Simulation summary

When the (10-10) surface of wurtzite AlP in P63mc (16.7 Å film) is calculated with r2SCAN+D3(BJ) (remark: doubtful: it includes the strain energy of another functional's geometry), the γ_surf is 1.1 J m⁻².
When the (100) face of AISe in P4/nmm, tetragonal (3.9 Å thick film) is calculated with DFT (PBE) (remark: doubtful: it includes the strain energy of another functional's geometry), the γ_surf is 0.1 J m⁻².